Computed values

1. Pt(110)/CsGeI3(11-20) stack: r2SCAN+rVV10 shortest interatomic distance across the interface 2.34 angstrom, potential step due to the interface dipole -0.0460 eV
2. Cd(0001)/BAs(111)B stack, coincidence cell 2: r2SCAN+rVV10 shortest interatomic distance across the interface 2.73 angstrom
3. trigonal V4CN (P-3m1, #164): r2SCAN+rVV10 net magnetic moment μ 0.00 μB/atom
4. Xe(110)/GeF2(011) stack: r2SCAN+rVV10 interface separation energy 0.113 J m⁻², shortest interatomic distance across the interface 3.46 angstrom, potential step due to the interface dipole -0.108 eV
5. film of IrO2(100) on BeTe(110): r2SCAN+rVV10 with HSE06 band edges (remark: this method failed a lab check: a barrier's change between two metals on one substrate) φBn 1.58 eV, φBp 0.803 eV
6. Pm-3m KMgF3(110) on P4mm BaTiO3(110), fit 2: r2SCAN+rVV10 with HSE06 band edges valence-band offset (film minus the substrate) -3.21 eV, conduction-band offset (film minus the substrate) 3.30 eV
7. film of CdBr2(0001) [4H polytype] on RbHoSe2(0001): r2SCAN+rVV10 with HSE06 band edges (remark: 4f levels left out) valence-band offset (film minus the substrate) -3.50 eV, conduction-band offset (film minus the substrate) -2.17 eV
8. CaSi on BP(110): r2SCAN with HSE06 band edges (remark: this method failed a lab check: a barrier's change between two contacts on one III–V crystal; this method failed a lab check: a barrier's change between two nitrides or other such compounds on Si or Ge) φBn 1.06 eV, φBp 0.885 eV
9. cubic LaAlO3(110)/Ba2TiO4(10-1) stack: r2SCAN+rVV10 interface separation energy 1.73 J m⁻², shortest interatomic distance across the interface 1.81 angstrom, potential step due to the interface dipole 1.96 eV
10. tetragonal Ca3MgHf2Zr2O12(100) slab (P42/n, #86): r²SCAN surface energy per unit area 1.27 J m⁻²
11. PdSi(011)/Sr2TiO4(001) stack: r2SCAN+rVV10 (remark: this method failed a lab check: work of separation) interface separation energy 1.40 J m⁻²
12. hexagonal Hf5Zr3Ti (P63/mcm, #193): r²SCAN V/N 21.8 Å³ per atom
13. Fm-3m BaO(100) on P42/ncm AuBr(001), fit 2: r2SCAN+rVV10 with HSE06 band edges valence-band offset (film minus the substrate) 0.731 eV, conduction-band offset (film minus the substrate) 1.45 eV
14. hexagonal Zr2AlB2 (P-6m2, #187): r²SCAN E_form -0.77 eV per atom
15. tetragonal Hf6ZrSnO16 (P-42m, #111): r²SCAN lattice mismatch strain on Ge(001) (best symmetry-preserving match) 0.5 %, minimum matching area on Ge(001) within 2% lattice mismatch 32 Å², ε_misfit for the best simple lattice match to Ge(001) without symmetry breaking 0.5 %, misfit strain for the best simple lattice match to Ge(001) 0.5 %
16. PtIn2(111)/BeS(111)B stack: r2SCAN+rVV10 (remark: this method failed a lab check: work of separation) interface separation energy 1.00 J m⁻²
17. P63/mmc Cd(0001) on Fm-3m K2Te(111): r2SCAN+rVV10 with HSE06 band edges (remark: this method failed a lab check: a barrier's change between two metals on one substrate) φBn 0.783 eV, φBp 2.00 eV
18. NbSe2/ML ZrSe3 contact: r2SCAN+rVV10 work per unit area to rigidly separate the interface 0.289 J m⁻², interfacial spacing 3.44 angstrom, work function Φ of the contact 5.75 eV, vacuum level shift on adding the 2D layer -0.226 eV
19. Ho/BAs(001) contact: r²SCAN interface energy per unit area -1.71 J m⁻²
20. In0.75Ga0.25As0.6875P0.3125/InAlAs (25% In) heterojunction on InP(001): HSE06 + SOC conduction-band offset (second layer minus the first layer) 0.785 eV, valence-band offset (first layer minus the second layer) 0.212 eV, theoretical band gap Eg of the first layer 0.756 eV, theoretical band gap Eg of the second layer 1.75 eV
21. ScAl3(111)/Al(111) stack, coincidence cell 2: r2SCAN+rVV10 interface separation energy 2.34 J m⁻², shortest interatomic distance across the interface 2.83 angstrom, work function difference (film minus the substrate) 0.298 eV
22. film of Cu(100) on Sr3V2O8(01-15): r2SCAN+rVV10 with HSE06 band edges (remark: this method failed a lab check: a barrier's change between two metals on one substrate) φBn 0.893 eV, φBp 4.34 eV
23. NdCd(100)/BaO(100) stack, coincidence cell 2: r2SCAN+rVV10 shortest interatomic distance across the interface 2.19 angstrom, potential step due to the interface dipole 3.00 eV
24. film of KMgF3(100) on YOF(0001): r2SCAN+rVV10 with HSE06 band edges valence-band offset (film minus the substrate) -2.29 eV, conduction-band offset (film minus the substrate) 0.847 eV
25. orthorhombic Ba2BN2F (Pnma, #62): HSE theoretical band gap Eg 3.69 eV
26. NaF(100)/RbPrSe2(10-14) stack, coincidence cell 2: r2SCAN+rVV10 interface separation energy 0.380 J m⁻², shortest interatomic distance across the interface 2.52 angstrom, potential step due to the interface dipole -1.27 eV
27. HfC(100)/tetragonal YSi2(103) stack: r2SCAN+rVV10 interface separation energy 1.96 J m⁻², shortest interatomic distance across the interface 1.85 angstrom, work function difference (film minus the substrate) -0.0535 eV
28. Fm-3m CsF(110) on Immm RbO(001): r2SCAN+rVV10 interface separation energy 0.522 J m⁻², shortest interatomic distance across the interface 2.82 angstrom, potential step due to the interface dipole 0.508 eV
29. a-HfO2–Ir3Al interface: r2SCAN with HSE06 band edges (remark: a learned potential made the glass; doubtful) φBp 3.44 eV
30. tetragonal Re6ZnAl2 (I4/mmm, #139): r²SCAN V/N 14.2 Å³ per atom
31. film of BiAlO3(11-20) on Si(110): r2SCAN+rVV10 with HSE06 band edges valence-band offset (film minus the substrate) -2.79 eV, conduction-band offset (film minus the substrate) -0.225 eV
32. film of RbF(100) on RbTbS2(10-11): r2SCAN+rVV10 with HSE06 band edges (remark: 4f levels left out) valence-band offset (film minus the substrate) -2.29 eV, conduction-band offset (film minus the substrate) 2.33 eV